Simulation summary

| Compound | System | Method | Remark | Result |
|---|---|---|---|---|
| Si(100)-(2×1):Cl with one Cl per dimer Si atom | one impact of a neutral 5 eV H atom, incident along the normal, on a line that passes 1.91 Å from Si 1.2 Å below the top and 0.14 Å from Si 2.5 Å below the top, slab at 0 K, depths below the host's highest atom, negative above it | r²SCAN molecular dynamics | one trajectory, not a mean | depth of the projectile (at 12.4 fs) 0.33 Å; depth of the projectile (at 14.3 fs) 0.96 Å; depth of the projectile (at 16.7 fs) 1.46 Å; depth of the projectile (at 20.1 fs) 0.70 Å; depth of the projectile (at 26.5 fs) -1.10 Å; depth of the projectile (at 33.4 fs) -2.92 Å |
| clean Pt(111) surface | one impact of a neutral 6.8 eV Xe atom, θ_i = 30° from the normal, impact parameters b_1 = 0.92 Å and b_2 = 1.86 Å (both top-layer Pt), T_s = 0 K, depth = 0 at the topmost host atom, negative above | r²SCAN molecular dynamics | one trajectory, not a mean | depth of the projectile (at 119.8 fs) -1.64 Å; depth of the projectile (at 161.8 fs) -2.00 Å; depth of the projectile (at 197.8 fs) -2.54 Å; depth of the projectile (at 233.8 fs) -3.11 Å; depth of the projectile (at 269.8 fs) -3.69 Å; depth of the projectile (at 305.8 fs) -4.25 Å |
| bare W(100) | one impact of a neutral 8 eV He atom, incident along the normal, on a line that passes 1.81 Å from W at the top and 1.89 Å from W at the top, slab at 0 K, depths below the host's highest atom, negative above it | r²SCAN molecular dynamics | one trajectory, not a mean | depth of the projectile (at 0.7 fs) -3.02 Å; depth of the projectile (at 4 fs) -2.37 Å; depth of the projectile (at 7.4 fs) -1.72 Å; depth of the projectile (at 10.8 fs) -1.07 Å; depth of the projectile (at 14.6 fs) -0.43 Å; depth of the projectile (at 19.1 fs) 0.20 Å |
| pristine (-111) facet of m-HfO2 | one impact of a neutral 50 eV Ar atom, incident along the normal, aimed at a point 0.1 Å from the highest Hf atom, on a line that passes 1.69 Å from O at the top and 0.10 Å from Hf 0.9 Å below the top, slab at 0 K, depths below the host's highest atom, negative above it | r²SCAN molecular dynamics | the pseudopotentials make the closest collision's repulsion too high; one trajectory, not a mean | depth of the projectile (at 26.8 fs) -0.54 Å; depth of the projectile (at 33.8 fs) -1.20 Å; depth of the projectile (at 40.2 fs) -1.84 Å; depth of the projectile (at 46.5 fs) -2.48 Å |